First-principles data

crystal	system	method	remark	result
bare Ru(0001)	reaction [C5HF6O2]* + HfCl4 → Cl* + [C5HF6O2]HfCl3* at a full inhibitor layer of hexafluoroacetylacetone (enol) (bound by Hhfac → C5HO2F6* + ½ H2; 2.5 per nm²), 1.57 nm² cell, gas at 10 Pa	transition-state theory on r2SCAN+rVV10	not checked against measurements; from a constrained structure, not a true saddle; the top may be a constrained point on the way into the layer; with estimated vibrations	log10 of the prefactor of the reaction from the adsorbed state in s⁻¹ (250 °C) 12.1; log10 of the rate constant of the reaction from the adsorbed state in s⁻¹ (250 °C) 5.2
a-SiO<sub>2</sub> (4.1 OH/nm²)	reaction [C6H4N3]* + MoCl5 → Cl* + [C6H4N3]MoCl4 at a full inhibitor layer of benzotriazole (bound by benzotriazole + OH* → C6H4N3* + H2O; 2.1 per nm²), 1.45 nm² cell, gas at 10 Pa	transition-state theory on r2SCAN+rVV10	not checked against measurements; from a constrained structure, not a true saddle; one patch of a glass that a learned potential made; the slab has a lower form; with estimated vibrations	log10 of the prefactor of the reaction from the adsorbed state in s⁻¹ (400 °C) 13.2; log10 of the rate constant of the reaction from the adsorbed state in s⁻¹ (400 °C) -2.3
pristine W(110)	reaction [S]* + AlMe2(OiPr) → Me* + [S]AlMe(OiPr)* (AlMe2(OiPr) = isopropoxodimethylaluminium) at a full inhibitor layer of butanethiol (bound by BuSH → C4H9* + S* + ½ H2; 2.7 per nm²), 1.48 nm² cell, gas at 10 Pa	transition-state theory on r2SCAN+rVV10	not checked against measurements; an unconfirmed saddle; with estimated vibrations	log10 of the prefactor of the reaction from the adsorbed state in s⁻¹ (250 °C) 13.1; log10 of the rate constant of the reaction from the adsorbed state in s⁻¹ (250 °C) 3.7
non-crystalline Si<sub>3</sub>N<sub>4</sub> with 4.3 surface NH<sub>2</sub> and 4.3 surface NH per square nanometer	reaction Mo(CO)6 → Mo(CO)5* + CO at a full inhibitor layer of benzotriazole (bound by benzotriazole + NH2* → C6H4N3* + NH3; 3.4 per nm²), less one molecule per cell,, 1.16 nm² cell, gas at 10 Pa	transition-state theory on r2SCAN+rVV10	not checked against measurements; its edge-sharing tetrahedra may be unusually reactive; one patch of a glass that a learned potential made; the slab has a lower form; with estimated vibrations	log10 of the prefactor of the reaction from the adsorbed state in s⁻¹ (250 °C) 11.6; log10 of the rate constant of the reaction from the adsorbed state in s⁻¹ (250 °C) -3.6